Simulation summary

Q: What does transition-state theory on r2SCAN+rVV10 give for the reaction O-WCl5* + H2O → O-WCl4(OH)* + HCl (co-reactant's ligand exchange; following O-H* + WCl6 → O-WCl5* + HCl; the grafted W is bonded to one O of the surface) on α-cristobalite SiO2(101) with 4.9 single silanols per nm² (1.63 nm² cell) (remark: this method missed its lab check on barriers)?
A: The base-10 log of the elementary-step rate constant, in s⁻¹, from the adsorbed initial state at 300 °C is 1.7 and the base-10 log of the elementary-step rate constant, in s⁻¹, from the adsorbed initial state at 400 °C is 3.2.

Q: What does transition-state theory on RPBE//r2SCAN+rVV10 give for the reaction SiH2Cl* → SiH2* + Cl* (decomposition of an adsorbed fragment; the group's Cl moves to a surface Ge atom that is three or more bonds from its site, and its Si atom bonds to a surface Ge atom that is two bonds from its site) at the two atoms of one dimer (Ge-SiH2Cl and Ge-Cl) on otherwise clean Ge(001)-2×1 under −3.0% in-plane strain (2.41 nm² simulation cell) (remark: r2SCAN+rVV10 missed its lab check on barriers; a higher saddle may lie on the way; a state with two lone dangling bonds may have a lower, spin-polarized form; other bonds change too; the reference surface relaxed to a lower form)?
A: The log10 k (k in s⁻¹) at 300 °C is 1.0, the log10 k (k in s⁻¹) at 400 °C is 2.6 and the log10 k (k in s⁻¹) at 500 °C is 3.9.

Q: What does transition-state theory on HSE06-D3(BJ)//r2SCAN+rVV10 with a CCSD(T) cluster correction give for the etch step (*N)2(*NH)Si(OH) + HF(g) + NH3(g) → (*N)2SiF(OH)···*NH2 + NH3(g) (HF adding across the Si-N back bond (to *NH), with NH3 as the proton's relay) on OH/NH-terminated β-Si3N4(0001) (6.0 OH/nm², 6.0 NH/nm²) (lateral cell size: 1.50 nm²) (remark: r2SCAN+rVV10 missed its lab check on barriers; a higher saddle may lie on the way; a lower path may exist; a proton is already shared or passed in the adsorbed state; the products lie above the transition state; the saddle covers only a later part of the step; the surface is metastable, as it has a lower form)?
A: The log base 10 of the per-second reaction rate constant of the adsorbed species at 25 °C is -14.1, the log base 10 of the per-second reaction rate constant of the adsorbed species at 250 °C is -2.4 and the log base 10 of the per-second reaction rate constant of the adsorbed species at 600 °C is 3.8.